Computed values

An In atom (bonded to 5 O; 3.40 Å from the defect) at interstitial H (charge -1; as a hydroxyl; nearest metals Ga at 2.5 Å, Ga at 2.6 Å, In at 2.9 Å, In at 3.1 Å and Ga at 3.3 Å) in amorphous indium gallium oxide with an atomic In:Ga ratio of 1:2 was studied in HSE06 on r2SCAN geometries (remark: such values missed their lab check, which had only other elements; a learned potential made the glass; it may ionize in a larger cell; metals trap two of the electrons, and in HSE06 such forms are almost never as stable as charge +1), where its ¹¹⁵In C_Q equals -226 MHz.
The etch step (*O)2Si(OH)2 + H2O(g) → (*O)Si(OH)3 + *OH (H2O breaking the Si-O back bond; once the site has reacted with 1 H2O) on α-quartz SiO2(10-10) with 7.6 vicinal silanols per 100 Å² (computational cell spanning 1.31 nm² in the surface plane) was studied in r2SCAN+rVV10, where its Si-O distance at the transition state (a bond that the reaction forms) equals 1.70 Å, its O-H distance at the transition state (a bond that the reaction forms) equals 1.60 Å, its oxygen–hydrogen separation in the transition state for the bond that breaks equals 1.01 Å, its silicon–oxygen separation in the transition state for the bond that breaks equals 2.33 Å and its lower bound on the wavenumber of the unstable (imaginary) mode at the TS equals 277 1/cm.
the gas-phase dissociative electron attachment e⁻ + BH(iPr)2 → B(iPr)2 + H⁻ was studied in r2SCAN-D4//ωB97X-D3(BJ) (remark: not checked against measurements), where its thermodynamic threshold (T = 0 K) equals 3.53 eV.
Within HSE06 on r2SCAN geometries, interstitial gallium atom at the Frank partial dislocation bounding an extrinsic stacking fault in Si (Fd-3m, No. 227) (Burgers vector 1/3⟨111⟩, line along ⟨110⟩, fault plane (111), core structure: 5/7 ring, with every atom fourfold, one defect per 15.4 Å of line) (remark: the same calculation in r2SCAN missed its lab check) is found to have a dislocation binding energy for a Fermi level 0.19 eV above the valence band maximum, positive if attractive of 1.51 eV and a dislocation binding energy for a Fermi level 0.8 eV above the valence band maximum, positive if attractive of 1.91 eV.
An N dangling bond (backed by two Si and one Ga) (charge -1; 1.2 Å into the amorphous Si3N4 from the interface at the Ga face (0001) of GaN; nearest its centre are N at 0.0 Å, Si at 1.7 Å and Si at 1.7 Å) in a stack of GaN with Si3N4 films on its polar faces was studied in PBEsol on HSE06 geometries (remark: atoms' shifts narrowly missed their lab check; one small model of the interface), where its initial-state shift in the 2p binding energy of one gallium atom caused by the defect centered 3.3 Å away equals -0.43 eV, its initial-state shift in the 1s binding energy of one nitrogen atom caused by the defect centered 3.5 Å away equals -0.49 eV and its initial-state shift in the 2p binding energy of one gallium atom caused by the defect centered 3.6 Å away equals -0.38 eV.
Within r2SCAN on HSE06 geometries, Ta on Sn's site next to Zn on Sn's site in rutile SnO2 (P42/mnm) (charge 0, spin 1/2, about Cs symmetry, nucleus: O with 2 Sn at 2.14 to 2.17 Å and 1 Zn at 2.27 Å, with the most spin) is found to have a ¹⁷O NQCC of -11.4 MHz and a N↑ − N↓ in the atom's Voronoi cell of 0.796 electrons.
A Zn atom (bonded to 6 O; to 5 O without the defect; 2.17 Å from the defect) at interstitial H (charge -1; as a hydroxyl; nearest metals Zn at 2.2 Å, In at 2.4 Å, In at 2.6 Å, In at 2.8 Å and Ga at 3.3 Å) in amorphous InGaZnO_x (In/Ga/Zn molar ratio 2/3/1) was studied in r2SCAN (remark: not checked against measurements; a learned potential made the glass; metals trap two of the electrons, and in HSE06 such forms are almost never as stable as charge +1; without the cell's charged background, about 0.2 eV higher per unit of positive charge; with the core hole its sign may differ), where its initial-state Zn 1s core-level binding energy shift relative to the Zn average in the defect-free film equals -0.15 eV and its initial-state chemical shift of the Zn 1s XPS binding energy from the same atom's defect-free value equals -0.10 eV.
Within r2SCAN on HSE06 geometries, an Al–Cu defect pair (Al_Zn–Cu_Zn) in wurtzite ZnO (P63mc, No. 186) (charge +1, spin 1/2, about Cs symmetry, nucleus: Cu with 4 O at 1.92 to 2.18 Å, part of the defect and with the most spin) (remark: transition-metal guests' couplings missed their lab check; the orbital term is left out, and may be large) is found to have an axial hyperfine parameter b of copper-63 (A∥ = a_iso + 2b) of -243 MHz.
the loss of one H atom from adsorbed CH3N(CH3)CHCH to the Co/Si-terminated CoSi2(110) surface, leaving CH3N(CH2)CHCH* and H* was studied in RPBE//rev-vdW-DF2 (remark: not checked against measurements), where its ΔE_rxn (species adsorbed separately) equals 0.68 eV.
An ordered monolayer of the sulfonic acid C8H18O3S (R-SO3H → RSO3* + ½ H2, R = octyl) on bare Pt(111) (5 molecules per nm², 1 per cell) was studied in r2SCAN+rVV10 on rev-vdW-DF2 geometries (remark: not checked against measurements), where its WF of the uncoated surface equals 5.84 eV.
Within ωB97M-V/SMD//B3LYP-D4, the HF/HCl-driven Si-O bond-breaking step of Si(OH)2-O within the strained SiO2 model ring Si(OH)2O(SiH2O)2, in water (3 more waters included explicitly, 1 mol dm⁻³ etchant with its components already associated, proceeds associatively) (remark: this method missed its lab check; in ωB97M-V/SMD it lies below a neighboring minimum, so is no barrier from that side) is found to have a G_rel of the 3rd TS (Si–O bond scission with H transfer, T = 25 °C, zero at isolated reactants) of 40.0 kJ/mol.
Within HSE06 + one-dimensional multiphonon theory, Re on Al's site in wurtzite AlN (P63mc) (net spin 5 μB at charge -1 and 4 μB at charge -2, in a metastable form at charge -2) (remark: such values missed their lab check badly, and real capture can be far faster) is found to have a direct MPE electron capture cross section at 300 K (initial charge -1) of 2.2e-18 cm², a direct MPE electron capture cross section at 150 K (initial charge -1) of 4.9e-19 cm², a direct MPE electron capture cross section at 450 K (initial charge -1) of 4.2e-18 cm², a C_n (300 K, direct multiphonon capture, defect charge q = -1 before capture) of 4.7e-11 cm³/s and an activation energy of the electron capture cross-section near 300 K, charge state -1 of 0.05 eV.
A P–O defect pair (P_C–O_i) in 4H-SiC (4H polytype, charge 0, spin 1/2, on the quasi-cubic site of C, about C1 symmetry, nucleus: P with 1 O at 1.56 Å and 3 Si at 2.11 to 2.14 Å, part of the defect, 2.91 Å from the atom with the most spin) was studied in r2SCAN on HSE06 geometries (remark: this charge is never the stable one; probably depends on the cell's size; sensitive to the k-mesh; the isotropic part lacks core polarization), where its ³¹P Fermi contact hyperfine constant equals 110 MHz and its ³¹P anisotropic hyperfine coupling constant b (A∥ = a + 2b) equals 19.2 MHz.
Within ωB97X-D3(BJ), the reactant complex of the gas-phase ligand exchange Ir(CH2CHCHCH2)Cp + Al(CH3)3 → Ir(CH2CHCHCH2)(CH3) + Al(CH3)2Cp (S = 0) is found to have an Ir–C separation for the bond that undergoes scission in the reaction of 2.20 Å, an Ir-C Mayer bond order (bond broken by the reaction) of 2.23, an Al–C separation for the bond that undergoes scission in the reaction of 1.99 Å, an Al-C Mayer bond order (bond broken by the reaction) of 1.04, an Ir–C distance (bond formed in the reaction) of 3.73 Å and a Mayer bond order of the new Ir–C bond made by the reaction of 0.00.
Within RPBE, ScAl3 (Pm-3m, No. 221) (L1_2 structure, uniaxial strain normal to (110), lateral lattice fixed) is found to have a true stress at 18% elongation of 11.7 GPa and a true stress at 21% elongation of 12.2 GPa.
Within rev-vdW-DF2, the decomposition of SiFI3* into SiI3* and F* over Si/Ti-terminated TiSi2(131) in the C54 phase (lattice constants ordered a < b < c) (remark: this method missed its lab check; the path may rise further; it probably has a faster way to split; only an estimate, as no saddle converged) is found to have an apparent activation energy relative to the gas-phase reactant of -2.04 eV.